Calculated properties

crystal, symmetry, case, theory, remark, result
zinc monoxide (ZnO), -, "O-site Se, 1 of 24 replaced", MACE-MPA-0 (machine-learned potential), -, energy of substitution 2.9 eV
Ag3TeSe3Br, R3m, "Sb substituting for Se, 1 in 12", DFT-HSE06, doubtful: it includes the strain energy of another functional's geometry, energy of substitution 1.1 eV
(110) Ba2LuWO6 surface, #225, thickness t = 8.8 Å, DFT-HSE06, doubtful: it includes the strain energy of another functional's geometry, γ_surf 1.1 J m-2
Ta2MoN3, P-6m2, -, DFT-r2SCAN, -, cell length a 2.923 Å; cell length c 8.564 Å; ρ 13.10 g/cm3; average nearest-neighbour interatomic distance 2.207 Å; closest atom–atom distance 2.203 Å
Mg3CdS2Se2, #35, "neutral Se on the S site, 32-atom cell, μ_i = μ_i(pure element)", DFT (LDA), -, E_form 0.5 eV
In2Au6SnSb, #25, -, DFT-r2SCAN, -, ρ 12.79 g/cm3; average nearest-neighbour interatomic distance 2.803 Å; cell length a 3.999 Å; lattice constant b 5.643 Å; cell length c 9.502 Å; mean interatomic distance between tin and its 8 nearest neighbouring atoms 2.974 Å
Mg3Sc4Rh, P4/mmm, "(110) surface, 6.9 Å film", DFT-r2SCAN, "doubtful: the cells may be in different spin or electronic states, so their differences needn't come from the stated change", net magnetization 0.0 μB per atom
TiW2NbSe8, #187, "W-site In, 25% In doping", N12-SX, -, N(E) within ~0.4 eV of E_F 0.264 states/eV per atom